{"formula": "Cs2GeAs2", "sg": "Ibam", "case": "temperature: 300", "xc": "Boltzmann equation in PET-OMAD, on a structure that the potential relaxed and DFT didn't", "wave-like tunneling fraction of κ_L at 300 K from the Boltzmann transport equation with a machine learning potential [%]": 10, "4ph share of the total scattering rate of heat-carrying phonons at 300 K (phonon BTE with an ML potential) [%]": 12, "phonon MFP at 50% of cumulative κ_L at 300 K from the Boltzmann transport equation with an MLIP [nm]": 10.0}
{"formula": "As2Te2S", "sg": "R-3m", "case": "temperature: 600, doping: 20", "xc": "r²SCAN", "n-type conductivity mass at 600 K and a doping level of 10²⁰ cm⁻³ [m_0]": 0.21, "complexity factor N_v*K* at an electron doping level of 10²⁰ cm⁻³ and T = 600 K": 17.6, "n-type PF_max (best axis, 600 K, τ = 10 fs) [μW/(cm K²)]": 131.4, "ratio of the maximum n-type power factor along the best axis to the worst-axis power factor at the same carrier concentration and 600 K": 1.9, "p-type conductivity mass at 600 K and a doping level of 10²⁰ cm⁻³ [m_0]": 0.33, "p-type Fermi surface complexity factor N_v*K* at 10²⁰ cm⁻³ and 600 K": 10.2}
{"formula": "ordered SrMg1.2Hg0.8P2", "sg": "C2/m", "xc": "DD-r²SCANH with spin-orbit coupling", "calculated energy gap [eV]": 1.62}
{"formula": "Ni3Si", "sg": "Pm-3m", "xc": "r²SCAN", "phonon-limited resistivity at 300 K along the most conductive direction (r2SCAN) [μΩ cm]": 36.36, "r2SCAN electrical resistivity anisotropy ratio (max/min)": 1, "electron-phonon resistivity at 77 K in the Ziman approximation [μΩ cm]": 5.07, "temperature coefficient of the phonon-limited resistivity at 300 K in r2SCAN [% per K]": 0.37, "r2SCAN Drude scattering time τ at 300 K [fs]": 34.7, "Drude plasma frequency calculated with r2SCAN [eV]": 1.97}
{"formula": "Ga3ReZr4", "sg": "I4/mcm", "xc": "GGA-PBE", "net magnetization [μ_B/atom]": 0.00}
{"formula": "RhRb3F6", "sg": "Fm-3m", "xc": "HSE", "calculated min. direct gap [eV]": 4.79}
{"formula": "GaMgBa", "sg": "P4/nmm", "xc": "GGA-PBEsol", "ΔH_f [eV atom⁻¹]": -0.33}
{"formula": "RhAs3", "sg": "Im-3", "xc": "a learned potential, quasi-harmonic to first order, on a structure that the potential relaxed and DFT didn't", "coefficient of linear thermal expansion parallel to c at 300 K (machine learning force field) [ppm/K]": 5.9}
{"formula": "MgNa2Cl4", "sg": "Pc", "case": "no spin", "xc": "r²SCAN", "ΔH_f [eV atom⁻¹]": -2.04}
{"formula": "NaDyTi2O6", "sg": "R3", "xc": "r²SCAN", "density ρ [g cm⁻³]": 5.58}
{"formula": "ordered K0.75Na0.25Cl", "sg": "Pm-3m", "xc": "r²SCAN, of the electrons alone, at long wavelengths", "n": 1.510, "birefringence": 0.000}
{"formula": "Pd3Sr2P3", "sg": "Immm", "xc": "r²SCAN", "density ρ [g cm⁻³]": 6.38, "energy relative to competing phases [meV/atom]": -4, "cohesive energy per atom [eV atom⁻¹]": 4.26, "electronic density of states at the Fermi level N(E_F) [per eV per atom]": 0.26}
{"formula": "Al2AgCa", "sg": "R-3m", "xc": "GGA-PBEsol", "density ρ [g cm⁻³]": 4.24, "electronic density of states at the Fermi level N(E_F) [per eV per atom]": 0.42}
{"formula": "ScRh6Ir", "sg": "Fm-3m", "xc": "GGA-PBEsol", "volume per atom [Å3/atom]": 13.9}
{"formula": "TaNb2Pd2", "sg": "I4/mmm", "xc": "r²SCAN", "calculated energy gap [eV]": 0.00}
{"formula": "SnRb2F6", "sg": "P-3m1", "xc": "r²SCAN", "net magnetization [μ_B/atom]": 0.00}
{"formula": "Ti3ScAs2", "sg": "I4mm", "xc": "r²SCAN", "density ρ [g cm⁻³]": 5.56, "electronic density of states at the Fermi level N(E_F) [per eV per atom]": 0.75}
{"formula": "Ni2Be2Al", "sg": "I4/mmm", "xc": "r²SCAN, for the best-conducting or the mean polarisation", "remark": "above a zero of ε1 at 2.31 eV that is too damped to count", "lowest plasmon energy (best-conducting or mean polarization) [eV]": 18.84}
{"formula": "Bi4Y2BaTe2", "sg": "P4mm", "xc": "r²SCAN, from the optical spectrum", "free-carrier plasma energy [eV]": 4.29}
{"formula": "Au2Sr3Te2", "sg": "R-3m", "xc": "PBE, from the Fermi surface", "direction-averaged plasma frequency [eV]": 1.95}
{"formula": "WNbInO6", "sg": "Imma", "xc": "HSE", "calculated min. direct gap [eV]": 3.31}
{"formula": "HfZnN2", "sg": "P3m1", "xc": "GGA-PBE", "ΔH_f [eV atom⁻¹]": -0.93}
{"formula": "SnInSeCl", "sg": "Pmn21", "xc": "vdW-DF3-opt2", "density ρ [g cm⁻³]": 5.21}
{"formula": "Ruddlesden-Popper ZrBa2O4", "xc": "HSE", "calculated energy gap [eV]": 4.61}
{"formula": "SnHfS3", "sg": "R-3", "xc": "r²SCAN+rVV10", "highest hole effective mass in any crystal direction [m_0]": 0.52, "splitting between the top two valence bands at the VBM [eV]": 1.28, "minimum energy separation to the next conduction band for states near the CBM [eV]": 0.15, "minimum splitting between the top two valence bands near the VBM [eV]": 1.08, "mean valence-band hole mass parallel to the layers [m_0]": 0.48}
{"formula": "Pd5K2Se6", "sg": "R-3m", "xc": "r²SCAN", "density ρ [g cm⁻³]": 6.03, "cohesive energy per atom [eV atom⁻¹]": 3.51, "electronic density of states at the Fermi level N(E_F) [per eV per atom]": 0.195}
{"formula": "BaPb2P2", "sg": "R-3m", "xc": "r²SCAN with spin-orbit coupling", "energy gap at the r²SCAN level with spin–orbit interaction [eV]": 0.00, "r2SCAN topological gap [eV]": 0.00}
{"formula": "ZnHf2C", "sg": "P63/mmc", "xc": "GGA-PBE", "net magnetization [μ_B/atom]": 0.00}
{"formula": "MgAu2O4", "sg": "I41/a", "xc": "r²SCAN", "ΔH_f [eV atom⁻¹]": -0.97}
{"formula": "ordered CsBr0.5Cl2.5", "sg": "Pmc21", "xc": "r²SCAN+rVV10", "ΔH_f [eV atom⁻¹]": -1.33}
{"formula": "PbSnO4H4", "sg": "C2", "case": "wavelength: 1064", "xc": "at 1064 nm, r²SCAN carried to HSE06's gap by Miller's rule", "maximum phase-matched d_eff at 1064 nm [pm/V]": 3.59, "NLO FOM d²/n³ (phase-matched, 1064 nm) [pm²/V²]": 1.72, "powder SHG coefficient at 1064 nm [pm/V]": 5.30, "max. d_SHG (all polarizations parallel, λ = 1064 nm) [pm/V]": 8.57}
{"formula": "CsPbF3", "sg": "R3c", "xc": "DD-r²SCANH with spin-orbit coupling", "calculated energy gap [eV]": 5.49}